{"compound": "HF in the presence of trifluoroacetic acid (TFA) at 250 °C and 2000 Pa", "method": "PBE-D3", "remark": "the pressure is the additive's, beside 1,000 Pa of HF", "transition state energy ETS with the helper molecule on nitride [eV]": -0.64, "nitride etch rate via the additive pathway normalized to the total nitride etch rate": 0.74, "transition-state energy ETS for the additive-assisted reaction on oxide [eV]": 0.03, "base-10 logarithm of the etch rate of the nitride in nm/min": 0.03, "log₁₀ S (selectivity for nitride)": 3.50}